Calculated properties

According to r²SCAN, the Zr(Si)^{0} defect (site 2 of 3) in Zr2PtNi3Si4 in P-4m2 (simulation box of 40 atoms) has a density of states N(E) averaged over approximately EF ± 0.4 eV of 0.468 states/eV per atom.

According to WC, the (0001) Rh3Al4 surface in R-3m (6.7 Å thick layer) (remark: doubtful: it includes the strain energy of another functional's geometry) has a surface energy of 1.65 J/m2.

At the rVV10 level, the P(Mo) defect in ε-MoO3 (dopant: P, 25%) shows a net μ_spin per cell of 1 μ_B and a highest spin magnetic moment among all atomic sites of 0.450 μ_B.

At the PBEsol level, HfIrAl2 in Cmcm shows a formation energy per atom of -0.75 eV per atom.

At the SOGGA level, EuSnF7 in P21 shows a net magnetization of 0.67 μB per atom.

According to rev-vdW-DF2, the Bi(Hg) defect in ordered Cd0.25Hg0.75Se0.75Te0.25 in R3m (1 in every 12 substituted) (remark: doubtful: it includes the strain energy of another functional's geometry) has a substitution energy of 0.47 eV.

According to HSE06, the Co(Rh) defect (12-fold site) in YRh3P in I4mm (1 in every 15 substituted) has a density of states N(E) averaged over approximately EF ± 0.4 eV of 0.408 states/eV per atom.

According to PBEsol, the (110) surface of CaYPt2 in Fm-3m (7.3 Å film) has a WF of 3.26 eV.

At the EAM (force field) level, Ag3Al7 in C2/m shows a min. optical phonon freq. at Γ (imag. as negative) of 64.57 cm⁻¹.

At the WC level, the V(In)^{0} defect in ZrIn6 in Fm-3m (simulation box of 28 atoms) shows a density of states N(E) averaged over approximately EF ± 0.4 eV of 0.503 states/eV per atom.

According to r²SCANh, ordered FrNa0.75Li0.25Te in I-42m (remark: doubtful: it includes the strain energy of another functional's geometry) has a mixing enthalpy with respect to P4/nmm FrNaTe and P4/nmm FrLiTe of 6.943 meV/atom.

At the HSE06 level, the V(Pt)^{0} defect in PtCu3Al in R3m (simulation box of 35 atoms) shows a density of states N(E) averaged over approximately EF ± 0.4 eV of 0.313 states/eV per atom.

At the r²SCAN level, the La(Sc) defect in ScMn2Ga4 in I4/mmm (1 in every 4 substituted) shows a density of states N(E) averaged over approximately EF ± 0.4 eV of 0.516 states/eV per atom, a spin polarization near EF of -15.72 %, a net μ_spin per cell of 21 μ_B and a highest spin magnetic moment among all atomic sites of 3.072 μ_B.

At the r²SCAN+SOC level, the V(Pd)^{0} defect (site 1 of 4) in TaPd9Zn2 in P4/mmm (48-atom cell, chemical potentials of the pure elements) (remark: doubtful: it includes the strain energy of another functional's geometry) shows a defect formation enthalpy ΔHf of 1.79 eV.

According to r²SCAN, NaCa3RuO6 in R-3c (remark: not the ground state) has an a-axis lattice constant of 9.209 Å and a lattice constant c of 11.13 Å.

At the LDA level, the W(Pd) defect (site 2 of 2) in TiAl3-type Pd3In in I4/mmm (1 in every 24 substituted) shows a density of states N(E) averaged over approximately EF ± 0.4 eV of 0.548 states/eV per atom.